According to GGA-PBEsol, Sn2Ge8S2TeSe7 in Pm has an energy of mixing from SnGe4SSe4 and SnGe4STe4 in the R3m structure of 4.767 meV/atom.